First-principles data

Nb3Ru4Al in P4/mmm, neutral Nb-on-Al antisite, 32-atom cell, from the pure elements by PET-OMAD-S (machine-learned potential) → formation energy 1.57 eV
ordered Hf0.5Zr0.5Ag, (110)-oriented slab, thickness t ≈ 7 Å by HISS → density of states within about 0.2 eV of the Fermi level 0.633 states/eV per atom
Sc2InN in P63/mmc by DFT (LDA) → density of states within about 0.2 eV of the Fermi level 0.569 states/eV per atom
YScO3 in R-3, (10-11) surface, 18.2 Å film by AM05 → ionization potential 4.35 eV
Co2NiIr2Al5 in Cm by DFT-PBEsol → volume 12.3 Å³/atom
La2Ni2O5 in C2/c by DFT-r2SCAN → formation energy -2.54 eV/atom
Sr6Sb3O2 in I4/mmm, (101) surface, 4.9 Å film by HISS (remark: doubtful: it includes the strain energy of another functional's geometry) → surface energy 0.55 J/m2
LaY5Ir2O14 in C2/m by r2SCAN+rVV10 → magnetic moment 0.18 μB/atom